DFT results

At the r2SCAN meta-GGA level, the 16 O atoms (those within 4 Å of the defect) at an O vacancy holding two H (charge 0; as two H on metals; the missing O was bonded to 2 In and 2 Zn; nearest metals In at 2.0 Å, Zn at 2.2 Å, In at 2.3 Å, Zn at 2.5 Å and Zn at 3.5 Å) in amorphous InGaZnO4 with a low mass density of 5.53 g cm⁻³ (remark: not checked against measurements; a learned potential made the glass) shows a mean initial-state O 1s binding-energy shift (relative to the same atoms without the defect) of -0.04 eV.